Calculated properties

At the optB88-vdW//rev-vdW-DF2 level, Si-terminated NbSi<sub>2</sub>(10-12) with an adsorbed P atom (remark: the same calculation in rev-vdW-DF2 missed its lab check) shows a ΔE<sub>f</sub> [PH<sub>3</sub>(g)/H<sub>2</sub>(g) reference] of -1.40 eV.

According to HSE, H_i defect in amorphous In-Ga oxide, cation ratio In:Ga = 3:1 (mean over 21 sites with 2 In around the site, Fermi level at the conduction band minimum, against ½H2) (remark: a learned potential made the glass; not checked against measurements; some of its traps are shallow in r2SCAN, and may ionise in a larger cell) has an energy of formation at charge -1, taking only the hydride form for charge -1 of 1.51 eV.

According to rev-vdW-DF2, the Mo(HI)(NH)I<sub>2</sub> adsorbate on the mixed molybdenum/nitrogen termination of beta-Mo<sub>2</sub>N(001) (remark: this method missed its lab check; a bond is so stretched that an adsorbate may be little more than its pieces; the program warned about an electronic state; some starts fell apart, so it may be short-lived) has a formation energy w.r.t. Mo(s) + HI(g) + NH<sub>3</sub>(g) + H<sub>2</sub>(g) of -4.65 eV.

At the rev-vdW-DF2 level, NH2 adsorbed on Ru(0001) precovered with 1.3 dmbd per nm² (1.59 nm² cell, dmbd: 2,3-dimethylbutadiene) (remark: this method missed its lab check on clean surfaces) shows a ΔE<sub>f</sub> [NH<sub>3</sub>(g)/H<sub>2</sub>(g) reference] of -0.61 eV.